First-principles data

r2SCAN on HSE06 geometries predicts that Sc_Ga–Fe_Ga in α-GaN (charge 0, spin 5/2, about C1 symmetry, nucleus: Ga with 4 N at 1.94 to 1.95 Å, 3.21 Å from the atom with the most spin) (remark: the sign means little, as η is near 1) has a quadrupole coupling eQVzz/h of ⁶⁹Ga of -1.86 MHz.
binary-encounter-Bethe (BEB) theory on G0W0 levels//ωB97X-D3(BJ) gives gaseous RuF3Cl (name: chlorotrifluororuthenium) (remark: not checked against measurements; a ground state's spin is unsure) a peak total electron-impact ionization cross section of 11.2 Å² and an electron energy at the peak of the ionization cross section of 98 eV.
PBEsol on HSE06 geometries gives an N vacancy (charge +1; 1.6 Å into the amorphous Si3N4 from the interface; nearest its centre are Si at 1.4 Å, Si at 1.5 Å and N at 2.4 Å) in a stack of Si₃N₄/Si(001) (remark: atoms' shifts narrowly missed their lab check; one small model of the interface) an initial-state N 1s binding-energy shift caused by the defect (one atom 2.8 Å from the defect's centre, the lower in value of 2 sorts there) of 0.13 eV, an initial-state N 1s binding-energy shift caused by the defect (one atom 2.8 Å from the defect's centre, the higher in value of 2 sorts there) of 0.28 eV, an initial-state N 1s binding-energy shift caused by the defect (one atom 2.9 Å from the defect's centre) of 0.19 eV, an initial-state N 1s binding-energy shift caused by the defect (one atom 3.0 Å from the defect's centre, the lower in value of 2 sorts there) of 0.24 eV, an initial-state N 1s binding-energy shift caused by the defect (one atom 3.0 Å from the defect's centre, the higher in value of 2 sorts there) of 0.48 eV and an initial-state Si 2p binding-energy shift caused by the defect (one atom 3.1 Å from the defect's centre) of 0.26 eV.
rev-vdW-DF2 predicts that the band of the O-H stretch of OH bonded to Hf (the 3rd highest in wavenumber of 3 such; one mode per cell) at the reacting site before the step Hf-O-H* + GaMe3 → Hf-O-GaMe2* + CH4 (earlier: HfCl4 binds at O-H and loses Cl as HCl, then H2O replaces the grafted group's Cl with OH, releasing HCl (three times)) on (101)-oriented alpha-cristobalite SiO₂ with 4.9 Q3 Si-OH surface sites per nm² (1.6 nm² cell) (remark: not checked against measurements) has an infrared intensity (per cell, field normal to the surface) of 18 km/mol.
ωB97X-D3(BJ) predicts that gaseous MoBrCl4 has a dipole moment of 1.00 D.
optB88-vdW on rev-vdW-DF2 geometries predicts that an ordered monolayer of the phosphonic acid C11H26NO3P (R-PO(OH)2 → RPO3H* + ½ H2, R = 11-aminoundecyl) on bare W(110) surface (4.04 molecules per nm², 2 per cell) (remark: not checked against measurements; noisy by about 0.05 eV) has a work function of the uncoated surface of 5.07 eV.
ωB97M-V/SMD//B3LYP-D4 predicts that the aqueous cleavage of the Ti-N bond of Ti(OH)3-NHTi(OH)3 (a cluster model of the oxidised surface of a nitride of Ti) by HF2⁻ with NH4⁺ (3 further explicit waters, etchant at 1 mol/L, its parts already together, a path on which the metal first binds the new group) (remark: this method missed its lab check; rough, as its top isn't a saddle; the metal has fewer neighbors than in many solids, so may react far more easily than its film; the metal may hold too few waters; ωB97M-V's barriers on metals are below measured ones; forms with a further bridge, which can be much lower, were left out) has a gas-phase electronic part of the Gibbs energy barrier at 25 °C of 44.6 kJ/mol, a continuum solvation part of the Gibbs energy barrier at 25 °C of -15.1 kJ/mol, a zero-point part of the Gibbs energy barrier at 25 °C of -6.8 kJ/mol, a thermal enthalpy part of the Gibbs energy barrier at 25 °C of -1.0 kJ/mol and an entropic (-TΔS) part of the Gibbs energy barrier at 25 °C of 1.8 kJ/mol.
LAK on r2SCAN geometries predicts that a Ga atom (bonded to 4 O; 3.34 Å from the defect) at an O vacancy holding one H (charge +1; as H on metal; the missing O was bonded to 1 Ga and 3 Zn; nearest metals Ga at 1.8 Å, Zn at 2.3 Å, Zn at 2.4 Å, Zn at 2.5 Å and Zn at 3.6 Å) in a-Ga-Zn-O (cation ratio Ga:Zn = 1:2) (remark: such values missed their lab check; a learned potential made the glass) has a quadrupole coupling C_Q of ⁷¹Ga of 23.5 MHz.